According to AM05, a neutral vacant Co site in tetragonal ScIrCoB₂ in I-4m2, #119 (25-atom host supercell) has a density of states within about 0.4 eV of the Fermi energy of 0.459 states/eV per atom.

At the HSE06 level, Ca2MgCoRh in C2/c shows a density of states within about 0.4 eV of the Fermi energy of 0.392 states/eV per atom, a spin polarization near the Fermi level of -2.15 % and a maximum spin magnetic moment on a single atom of 2.019 μ_B.

At the HSE06 level, tetragonal Ti₂MoRh₉ in P4/mmm, #123 shows a density of states within about 0.4 eV of the Fermi energy of 0.436 states/eV per atom.

At the LDA level, Bi replacing Ru in cubic RuO₂ in Pa-3, #205 (25% Bi-doped) shows a density of states within about 0.4 eV of the Fermi energy of 0.597 states/eV per atom.